DFT results

RPBE//r²SCAN+rVV10 gives the reaction P2(g) → P2* (adsorption of a growth species) on clean Si(001)-(2×1) with its surface layer replaced by As (2.36 nm² cell) (remark: not checked against measurements) an adsorption energy (negative if bound) of 0.24 eV.

rev-vdW-DF2//r²SCAN+rVV10 gives AlCl3 adsorbed on α-cristobalite SiO2(101) with a mixed termination of 2.4 trimethylsiloxy and 2.4 OH nm⁻² (coverage 0.61 per nm², intact) (remark: not checked against measurements; distant slab atoms move, so it may depend on the cell's size; one of several forms of this termination) an adsorption energy (against half a free Al2Cl6 molecule) of -0.72 eV.

RPBE-D3(0) on r²SCAN+rVV10 geometries gives one molecule of NH$_3$ on freestanding holey graphene with one carbon hexagon removed and the 6 C atoms bordering the hole exchanged for O (remark: r2SCAN+rVV10 missed its lab check on the few such cases measured) an adsorption energy (in its physisorption well, negative if bound) of -0.209 eV.

RPBE-D3//r²SCAN+rVV10 gives AlMe3 adsorbed on hydroxylated monoclinic HfO2(-111), with 2.3 terminal OH and 2.3 bridging OH per nm² (coverage 0.76 per nm², intact) (remark: not checked against measurements) an adsorption energy (against half a free Al2Me6 molecule) of -1.07 eV.